Calculations on orthorhombic NiGe (Pnma) with DFT (PBE) yield a maximum first-shell Ni–neighbour separation r_max of 2.824 Å.